Computed values

dried amorphous SiO2 surface with strained, exposed Si and a free OH density of 1.4 nm⁻², N atom (in C9H24N3Zr; bonded to 2 C and Zr; N-C 1.44 to 1.45 Å, N-Zr 2.04 Å) of reacted Zr(NEtMe)4 (split into C9H24N3Zr (on O and Si) and C3H8N (on Si)), at a coverage of 0.69/nm²; HSE06 ΔSCF on r2SCAN+rVV10 geometries (remark: its lab check passed, but had no case like this; one small patch, and a learned potential made the glass; the surface is metastable, as it has a lower form; other products may be lower); binding energy Eb of the nitrogen 1s level with respect to the vacuum level of the surface without adsorbates (calibrated to one measured line) 402.95 eV